DFT results

Crystal	Symmetry	Theory	Theoretical density [g/cm³]	Formation energy ΔE$_{cp}$ relative to the most competing phases [meV per atom]	Cohesive energy (E$_{coh}$) [eV atom⁻¹]
Na3TaS4	P-421c	DFT-PBE	3.30	25	4.09